solid solution of bismuth in copper / r²SCAN / slope of the stacking-fault energy -8.45 mJ/m² per at.% / stacking-fault energy of the pure metal 51.1 mJ/m² / volume added per dissolved atom 16.3 Å³
S in Cu / r²SCAN / slope of the stacking-fault energy -9.20 mJ/m² per at.% / stacking-fault energy of the pure metal 51.1 mJ/m² / volume added per dissolved atom 3.91 Å³
solid solution of rhenium in copper / r²SCAN / slope of the stacking-fault energy -1.22 mJ/m² per at.% / stacking-fault energy of the pure metal 51.1 mJ/m² / volume added per dissolved atom 4.50 Å³
Rh in Cu / r²SCAN / slope of the stacking-fault energy 2.22 mJ/m² per at.% / stacking-fault energy of the pure metal 51.1 mJ/m² / volume added per dissolved atom 2.98 Å³